Computed values

RbAuS2 in Cmcm, #63, (100) surface plane, film 11.4 angstroms in thickness by r2SCAN => specific surface energy 0.18 J m-2
RuPtNi3Al5 in P4mm, #99, (110) surface plane, film 8.4 angstroms in thickness by PET-OMat-S (machine-learned potential) => specific surface energy 1.52 J m-2
V2Mo5 in C2/m, #12, (001) surface plane, film 13.6 angstroms in thickness by r2SCAN => specific surface energy 3.45 J m-2
InB3N4 in P3m1, (11-20) surface, 4.1 Å film by HSE06 => specific surface energy 0.09 J m-2